Calculated properties

interstitial O in a stack of monoclinic HfO2(010) between Mo(110) electrodes with 5.6 more O per nm², electrode side of interface 1, 3.3 Å from the interface, 9.4×10¹³ /cm² | LAK (remark: one site in one model) | q_B(O), the net Bader charge: -1.31 e
wurtzite CdSe, oxygen atom occupying a selenium lattice site (OSe) | r2SCAN+rVV10 | net atomic charge of O from Bader analysis, defect charge state 0: -1.20 e
oxygen on nitrogen's site in a stack of monoclinic HfO2(001) sandwiched between TaN(001) electrodes, 6-fold Ta-coordinated site in the electrode, 4.3 Å from interface 1, 7.5×10¹³ cm⁻² | LAK (remark: one site in one model; unstable Bader basins) | q_B(O), the net Bader charge: -1.44 e
cubic TeZn, oxygen interstitial defect (O_i) | r2SCAN+rVV10 | net atomic charge of O from Bader analysis, defect charge state 0: -1.16 e | net atomic charge of O from Bader analysis, defect charge state -2: -1.30 e
clean GaN(10-10), neutral O atom on N's site, 1.32 nm² cell | r2SCAN+rVV10 (remark: the reference has a trapped carrier, so it depends on that one's depth) | Bader charge of the O atom (in the top atomic layer): -1.33 e | Bader charge of the O atom (in the second atomic layer): -1.34 e | Bader charge of the O atom (in the fourth atomic layer): -1.35 e | Bader charge of the O atom (in the sixth atomic layer): -1.35 e
O interstitial in a TiN(001)-electroded amorphous ZrO2 stack with 5.2 extra O atoms per nm² of area, electrode side of interface 1, 2.3 Å from the interface, 8.6×10¹³ /cm² | HSE06 hybrid DFT (remark: one site in one model; the defect moves or rebonds away from this site) | q_B(O), the net Bader charge: -1.44 e
O replacing N in the TiN(001) / a-HfO2 / TiN(001) stack with 5.2 O atoms per nm² in excess, 6-fold Ti-coordinated site in the electrode, 4.3 Å from interface 1, 8.6×10¹³ cm⁻² | DFT (PBEsol) (remark: one site in one model) | q_B(O), the net Bader charge: -1.41 e
O interstitial in a TaN(001)-electroded amorphous SiO2 stack with 4.0 extra O atoms per nm² of area, electrode side of interface 1, 3.3 Å from the interface, 8.0×10¹³ /cm² | DFT (PBEsol) (remark: one site in one model) | q_B(O), the net Bader charge: -1.24 e
O replacing N in the TiN(001) / a-Ta2O5 / TiN(001) stack with 5.2 O atoms per nm² in excess, at interface 1 in the electrode's terminating plane, bound to 5 Ti, defect density 8.6×10¹³ per cm² | DFT (PBEsol) (remark: one site in one model) | q_B(O), the net Bader charge: -1.30 e
N site occupied by O in a stack of amorphous Al2O3 between two TiN(001) contacts, electrode plane in contact with the oxide, interface 1, first shell of 1 Al + 5 Ti, defect coverage 8.6×10¹³ cm⁻² | DFT (PBEsol) (remark: one site in one model) | q_B(O), the net Bader charge: -1.52 e
interstitial O in a stack of orthorhombic Hf0.5Zr0.5O2 between W(001) electrodes with 6.0 more O per nm², 7.5×10¹³ cm⁻² in the outer plane of the electrode at interface 2 | DFT (PBEsol) (remark: one site in one model) | q_B(O), the net Bader charge: -1.20 e
2H-Se2W, oxygen interstitial defect (O_i) | r2SCAN+rVV10 | net atomic charge of O from Bader analysis, defect charge state 0: -1.19 e
Ta3N5 in Cmcm, interstitial O | r2SCAN meta-GGA | net atomic charge of O from Bader analysis, defect charge state 0: -0.87 e | net atomic charge of O from Bader analysis, defect charge state -2: -1.16 e